Computed values

MoTa2Ti in Fm-3m, with the lattice vectors of TiV2Mo | DFT-r2SCAN | density of states within about 0.2 eV of the Fermi level 1.169 states/eV per atom | mean Fermi velocity 5.561 10⁵ m/s | Drude plasma energy (mean over directions) 8.869 eV | resistivity times mean free path, ρλ (mean over directions) 4.022 10⁻¹⁶ Ω m²
Ag4C2S3O3 in Pm | DFT-r2SCAN | volume 18 Å³ per atom
LiSr2Si in Amm2 | rev-vdW-DF2 | formation energy -0.2 eV per atom
Ta2CSb in P63/mmc | optB88-vdW | lowest optical phonon at the zone centre (negative if imaginary) 71.74 cm⁻¹
GaCo2Ge in Fm-3m | DFT-HSE06 | density of states within about 0.2 eV of the Fermi level 0.259 states/eV per atom | spin polarisation near the Fermi level -14.41 % | largest spin moment on one atom 1.096 μB
Ga2IrSc in Cmcm, at a pressure of 6 GPa | r2SCAN-L | density of states within about 0.2 eV of the Fermi level 0.574 states/eV per atom
Al2AsSb in Pmn21 | PET-MAD-S 1.6 (machine-learned potential) | elastic Debye temperature 322.4 K
K2PbHfTe4 in P2/m, at 0.5 GPa | PET-OMAD-S (machine-learned potential) | lowest optical phonon at the zone centre (negative if imaginary) 33.07 cm⁻¹
CsRbTeF6 in P3 | DD-RSH-CAM | computed band gap 9.0 eV
VRuIrGa in F-43m, at 4.5 GPa | DFT-r2SCAN (remark: without LO-TO splitting) | highest zone-center phonon frequency 247 cm⁻¹
In2AgNiPd in P3m1, at a pressure of 8 GPa | vdW-DF3-opt1 | volume 17 Å³ per atom
LiYRhSb in F-43m | DFT-PBEsol (remark: without LO-TO splitting) | highest zone-center phonon frequency 345 cm⁻¹